Calculated properties

Task: estimate the rev-vdW-DF2 result for the H-transfer step from adsorbed CH₂C(C)C to the Ru(101̄5) surface, CH₂C(C)C* → CHC(C)C* + H* (remark: not checked against measurements).
Answer: surface reaction energy ΔE, each adsorbate in its own cell 0.63 eV